Formula; Symmetry; Case; Theory; Result
ordered Ga0.75Al0.25N; Cm, monoclinic; +1% biaxial strain in the (100) plane; LDA; conduction-band effective mass 0.21 m0
ordered Hf0.25Zr0.75O2; P-4m2, tetragonal; -; PBE; average volume per atom 11.5 A^3/atom
ZrTiSi2O8; Pm; -; SevenNet-l3i5 (machine-learned potential); average volume per atom 20.4 A^3/atom
antifluorite Na2O; -; +4.5% shear strain between [001] and [110]; PBEsol; "E_strain 2.294 meV/atom; shear stress σ_s 1.162 GPa"
PbSc2NbO6; R32; -; PBE; electronic density of states at the Fermi level N(E_F) 0.604 states/eV per atom
TiTa3Co8; P-4m2, tetragonal; -; PBE; "electronic DOS in a window of about ±0.4 eV centered on the Fermi energy 1.403 states/eV per atom; spin polarization ratio near the Fermi energy -12.44 %; highest spin moment of any atom 0.370 Bohr magnetons"
AgZn3; P-6m2; +1.2% biaxial strain in the (0001) plane; PET-OMAD-S (machine-learned potential); "E_strain 1.760 meV/atom; average in-plane stress (tensile positive) 1.578 GPa"
PtNi3GeSi3; Pm, monoclinic; +3% shear strain between [010] and [100]; PBE; "electronic DOS in a window of about ±0.2 eV centered on the Fermi energy 0.337 states/eV per atom; E_strain 3.960 meV/atom; shear stress σ_s 3.083 GPa"
SnSi7C5Ge3; Pm; +1.5% biaxial strain in the (010) plane; PBEsol; "maximum distance from Ge to its first-shell neighbors 2.640 Å; strain perpendicular to the (010) plane -0.613 %"
Mn2Fe3Co7; Fmmm, orthorhombic; -; PET-OMat-S (machine-learned potential); lowest zone-center optical phonon frequency (negative if imaginary) 118.6 cm^-1
ordered GaSb0.5As0.5; P3m1, trigonal; -; PBE; average volume per atom 26.9 A^3/atom
KAlMo2O8; P-3m1, trigonal; at 6 GPa; PET-OMat-S (machine-learned potential); average volume per atom 14.5 A^3/atom
Cs3CoBr5; I4/mcm, tetragonal; spins alternating (101) planes; PBEsol; calculated bandgap 0.83 eV
AsNbO4; Cmmm, orthorhombic; -; PBE; conduction-band effective mass 0.24 m0
cubic LaAlO3; Pm-3m, cubic; +3% biaxial strain in the (111) plane; PBEsol; lowest zone-center optical phonon frequency (negative if imaginary) 99.35 cm^-1
SnGeSiN4; Cm, monoclinic; -0.5% biaxial strain in the (001) plane; PBEsol; "maximum distance from N to its first-shell neighbors 2.134 Å; strain perpendicular to the (001) plane 0.193 %"